Simulation summary

r²SCAN+rVV10 predicts that MoO2Cl2 adsorbed on fluorinated bixbyite Y2O3(111), with 3.1 bridging F per nm² (coverage 0.52 per nm², reacted: split into MoO2Cl (on O and Y) and Cl (on Y), 1 Mo-Cl bond opened) (remark: not checked against measurements; other products may be lower) has a reactive adsorption energy from the gas (negative if exothermic) of -2.94 eV.